First-principles data

the reaction AlH3(N(CH3)3)* → AlH2(N(CH3)3)* + H* on Rh(111) precovered with 6.0 Cl per nm², 1.01 nm² cell by harmonic transition-state theory on rev-vdW-DF2 (remark: this method missed its lab check on clean surfaces' barriers; the saddle has no imaginary mode on a rigid slab; the saddle is mainly another motion than the bond's breaking; may be too fast, as any rise to the separated fragments isn't counted) -> log10 of the probability of reaction per impinging gas molecule at 300 °C, provided the layer does not block it 0.0
reaction Ru(cymene)(chd)* → Ru(cyclo[CH2CHCHCHCHCH])(cymene)* + H* on Ru(10-15) precovered with 0.6 cymene per nm², 1.69 nm² cell, chd: 1,3-cyclohexadiene, cymene: p-cymene by harmonic transition-state theory on RPBE//rev-vdW-DF2 (remark: the barrier may be far too high, as the path may not begin at the reactant's lowest pose; the layer rearranges into a higher form than its reference, and a lower one may exist; the search may have missed a lower arrangement of the layer; may be too fast, as any rise to the separated fragments isn't counted) -> log10 of the probability of reaction per impinging gas molecule at 300 °C, provided the layer does not block it -3.5